Ni$_{19}$Si$_{12}$ [C2] | r2SCAN meta-GGA | N(E$_{F}$): 0.50 per eV per atom